- encounter complex for gas-phase conversion of PtH(CH3)(CO)2 and BH3 into PtH2(CO)2 and BH2CH3 by ligand exchange, total electron spin 0: PW6B95-D3(BJ)//ωB97X-D3(BJ) (remark: not checked against measurements) enthalpy minus the summed enthalpies of the isolated reactants, all at 298 K -79.6 kJ/mol
- near-interfacial O_i defect in an a-HfO2/a-In2O3 stack, distance to interface 1 = 6.8 Å, in a-In2O3, local coordination 1 In + 2 O at q = +2, 4 In at q = -2: HISS (remark: one site in one model; a metastable level in HSE06; the glass itself may hold the carrier; the defect moves or rebonds away from this site; its depth differs with its charge; the same calculation in HSE06 missed its lab check) E(+2/+1) − EV, with EV of amorphous In2O3 2.26 eV